Computed values

α-Al2O3 [R-3c], interstitial Co, charge 0, spin 1/2, about C1 symmetry, nucleus: O with 4 Al at 1.82 to 2.22 Å and 1 Co at 1.97 Å, 1.97 Å from the atom with the most spin by DFT-HSE06 (remark: this charge is never the stable one) → smallest-magnitude principal value of the ¹⁷O hyperfine tensor 1.31 MHz, principal component of A(¹⁷O) with the second-largest magnitude 6.28 MHz, principal component of A(¹⁷O) with the largest absolute value -9.58 MHz, core-polarization contribution to the ¹⁷O isotropic hyperfine coupling constant 0.88 MHz
HfO2 [Pca21], N on O's site next to Ti on Hf's site, charge 0, spin 1/2, on the O site with 3 Hf at a mean 2.10 Å, about C1 symmetry, nucleus: O with 3 Hf at 2.11 to 2.21 Å and 1 Ti at 2.28 Å, 2.68 Å from the atom with the most spin by DFT-HSE06 (remark: this charge is never the stable one; the electron may be partly the host's own) → smallest-magnitude principal value of the ¹⁷O hyperfine tensor -12.4 MHz, principal component of A(¹⁷O) with the second-largest magnitude -12.6 MHz, principal component of A(¹⁷O) with the largest absolute value -30.8 MHz, core-polarization contribution to the ¹⁷O isotropic hyperfine coupling constant 4.72 MHz
monoclinic O₂Zr [P2₁/c, monoclinic], defect pair of a tantalum-on-zirconium substitution and a magnesium-on-zirconium substitution (Ta_Zr–Mg_Zr), charge 0, spin 1/2, about C1 symmetry, nucleus: O with 3 Zr at 2.06 to 2.22 Å, 2.64 Å from the atom with the most spin by DFT-HSE06 (remark: this charge is never the stable one) → smallest-magnitude principal value of the ¹⁷O hyperfine tensor -3.62 MHz, principal component of A(¹⁷O) with the second-largest magnitude -4.05 MHz, principal component of A(¹⁷O) with the largest absolute value -35.8 MHz, core-polarization contribution to the ¹⁷O isotropic hyperfine coupling constant 8.91 MHz
HfZrO4 [Pc], Al on Zr's site next to W on Hf's site, polar orthorhombic phase, Hf and Zr in alternate (001) planes, charge -2, spin 3/2, about C1 symmetry, nucleus: O with 1 Hf at 2.03 Å and 2 Zr at 2.03 to 2.14 Å, 2.89 Å from the atom with the most spin by DFT-HSE06 → smallest-magnitude principal value of the ¹⁷O hyperfine tensor -6.25 MHz, principal component of A(¹⁷O) with the second-largest magnitude -6.28 MHz, principal component of A(¹⁷O) with the largest absolute value -8.73 MHz, core-polarization contribution to the ¹⁷O isotropic hyperfine coupling constant 0.34 MHz